According to HSE06@PBE, a sheet of PbO (-2% biaxial strain in its plane) has a calculated electronic band gap of 3.70 eV. According to rSCAN, Al2CoNi in P4/mmm has a heat of formation of -0.63 eV per atom.